DFT results

| crystal | system | theory | remark | result |
|---|---|---|---|---|
| added boron atom in amorphous Ti42Si8N50 | averaged over structural models, ZPE neglected | PBEsol on rescaled r²SCAN geometries | not checked against measurements; a most stable site has a host atom moved to another place, and a lower one may have been missed; the glass itself settled at a site, which makes this unsure; a cell of the glass isn't fully settled; a learned potential made the glass | solution energy per atom at the lowest-energy site, referenced to α-rhombohedral B -1.04 eV |
| polar orthorhombic (Pca21) HfO2 with Al on 12.5% of the cation sites and compensating vacancies on 3.12% of the O sites | (001) film at -2% biaxial strain, one quasi-random Hf28Al4O62 cell, lowest unconstrained path found for polarization reversal in 32 formula units | r²SCAN+rVV10 | not checked against measurements; a more distorted form of the stress-free polar phase is lower | energy barrier for polarization reversal 5.9 meV per formula unit |